YPtPdIn (P-3m1) was studied in DFT (r2SCAN), where its DOS within ~0.4 eV of EF equals 0.501 states/eV per atom.
A vanadium dopant on a Mo site (site 2 of 2) in sodium molybdenum oxide (NaMoO2) (P-1) (1 in 8) was studied in PBEsol+DMFT, where its largest paramagnetic-state d-shell local moment at long times equals 0.455 μB and its max. instantaneous d moment equals 1.648 μB.
Within hybrid DFT (HSE06), a film, in (001) orientation, of Ta-W compound Ta2W3 (about 8 Å thick ({100} on the underlying cubic axes), with Nb for the outermost W) is found to have a computed energy gap of 0.00 eV.
Within r²SCAN+rVV10, the (1 0 0) face of cesium sodium antimonide (CsNaSb) (I4/mmm) (10.9 Å film) is found to have a work function of 2.52 eV.